When ScMnO₃ in R3m is calculated with r2SCAN+U+rVV10, the ΔE_f is -2.9 eV atom⁻¹.
When AlRb₂S₂I in Ama2 is calculated with an optimally tuned hybrid (PBE-based), the tuned fraction of short-range exact exchange is 56.5 % and the spread of the Wannier function used for tuning is 2.50 Å².
We ran r2SCAN on ZnCoRbP₂ in I-4m2 and found that its crystallographic density D_x is 4.25 g/cm^3, its E_coh is 3.09 eV atom⁻¹ and its DOS at the Fermi level is 0.445 per eV per atom.
We ran PBE on Cu₂BiO₄ in I4₁/a and found that its crystallographic density D_x is 7.90 g/cm^3, its energy relative to competing phases is -23 meV/atom, its E_coh is 3.94 eV atom⁻¹ and its DOS at the Fermi level is 0.53 per eV per atom.
We ran r2SCAN+rVV10 on NbCsI₆ in C2/c and found that its volume is 40 Å3/atom.
We ran r2SCAN on Zr₃Ba₃O₆N₂ in C2/m and found that its ΔE_f is -3.0 eV atom⁻¹.
When LiMn2AsN in P4/mmm is calculated with r2SCAN, the volume is 13 Å3/atom.
We ran r2SCAN on Cd₃Cs₂S₄ in Ibam and found that its volume is 30 Å3/atom.
We ran r2SCAN+rVV10 on KLiHgCl4 in Ama2 and found that its volume is 26 Å3/atom.
When FeSrON in I2₁2₁2₁ is calculated with r2SCAN, the crystallographic density D_x is 4.91 g/cm^3, the energy relative to competing phases is 208 meV/atom and the E_coh is 4.87 eV atom⁻¹.
We ran r2SCAN on Ti4Co7Si4 in P-43m and found that its ΔE_f is -0.7 eV atom⁻¹.
We ran PBEsol on Zr3P in Pnma and found that its volume is 19 Å3/atom.
When SnAuLi₂ in F-43m is calculated with r2SCAN, the bulk elastic modulus is 65 GPa.
We ran r2SCAN+rVV10 on La₂TeI₄ in C2/m and found that its volume is 37 Å3/atom.
We ran PBE on BHS in P2₁3 and found that its ΔE_f is -0.3 eV atom⁻¹.
When LiBe₂BO₃F₂ in P2₁ is calculated with r2SCAN, the ΔE_f is -3.0 eV atom⁻¹.